With hybrid DFT (HSE06), we obtain for AlSeF (#187) a computed electronic band gap of 1.92 eV.
With DFT (r2SCAN), we obtain for ZrSnPo (P4/nmm) an atomic volume of 25.9 Å³ per atom.
With r2SCAN+rVV10, we obtain for KNaSb2S4 (P-1) an atomic volume of 26.0 Å³ per atom.
Calculations on sodium trichlorostannate (#161) with DFT (PBEsol) yield a crystallographic density D_x of 2.93 g/cm³.